DFT (r2SCAN) run on CaAuGaO4 (space group R3m) finished: volume = 12 Å3/atom
rev-vdW-DF2 run on Mo5S12 (space group P622) finished: volume = 31 Å3/atom